Computed values

When Ba4In6O13 [Iba2] is calculated with r2SCAN meta-GGA, the highest polar longitudinal frequency is 731 cm-1.

We ran r2SCAN meta-GGA on Nb3Si [I-4, no. 82] (temperature: 600 K) and found that its cubic forces at classical thermal displacements percent of harmonic is 18, its four phonon percent of heat carrying phonons scattering is 6 and its tunnelling percent of conductivity is 7.

We ran r2SCAN meta-GGA on NbSb3P6O24 [R3, no. 146] and found that its largest longitudinal e is 0.37 C/m², its largest longitudinal d is 9.8 pC/N, its largest shear d is 19.5 pC/N, its size of hydrostatic d is 1.2 pC/N, its largest longitudinal g is 96.5 mV m/N and its largest clamped film e31f is 0.61 C/m².

When SrP2O6 [P21/c] (at 300 K) is calculated with r2SCAN meta-GGA, the median speed (heat carriers along the best direction) is 1.7 km/s and the median lifetime (heat carriers along the best direction) is 1.7 ps.

We ran r²SCAN + SOC on BiInPd2Hf2 [I-42d, no. 122] (remark: The undoped crystal's own electrons and holes change the coefficient by 10 μV/K or more up to 10¹⁹ per cm³ at 600 K and up to 10²⁰ at 900 K, and the second set's often at heavier doping and lower temperature too. Those values, of which some even have their sign reversed, hang on the gap, and on giving electrons and holes the same relaxation time. HSE06 gives these bands a gap of 0.46 eV) and found that its undoped conductivity over relaxation time (300 K) is 0.0024 ×10¹⁸ per Ω m s, its undoped conductivity over relaxation time (600 K) is 0.29 ×10¹⁸ per Ω m s and its undoped conductivity over relaxation time (900 K) is 1.8 ×10¹⁸ per Ω m s.

When hole-type charge carriers in safflorite (cobalt diarsenide) [Pnnm, no. 58] is calculated with r²SCAN + SOC (remark: The undoped crystal's own electrons and holes change the coefficient by 10 μV/K or more up to 10²¹ per cm³ at 300 K, up to 10²¹ at 600 K and up to 10²¹ at 900 K, and the second set's often at heavier doping and lower temperature too. Those values, of which some even have their sign reversed, hang on the overlap, and on giving electrons and holes the same relaxation time. r2SCAN can close a real gap. HSE06 gives these bands no gap), the Seebeck coefficient at 300 K (doping 1e+18 per cm³) is -8 μV/K, the Seebeck coefficient at 300 K (doping 1e+19 per cm³) is -8 μV/K, the Seebeck coefficient at 300 K (doping 1e+20 per cm³) is -8 μV/K and the Seebeck coefficient at 300 K (doping 1e+21 per cm³) is -8 μV/K.

We ran r2SCAN meta-GGA on ZnCdO2 [Pna2_1, no. 33] (remark: signs depend on the cell's orientation) and found that its piezoelectric stress coefficient (e15) is -0.54 C/m², its piezoelectric stress coefficient (e24) is -0.52 C/m², its piezoelectric stress coefficient (e31) is -0.64 C/m², its piezoelectric stress coefficient (e32) is -0.70 C/m² and its piezoelectric stress coefficient (e33) is 1.45 C/m².

We ran r2SCAN meta-GGA on Cu3Sc2Y3 [Immm, no. 71] and found that its plasma energy is 3.4 eV, its root mean square Fermi speed is 0.34 ×10⁶ m/s, its states of both spins at Fermi level is 0.85 per eV per atom, its electron phonon coupling lambda is 0.51, its transport electron phonon coupling is 0.54 and its phonon energy below which half of the transport coupling lies is 13 meV.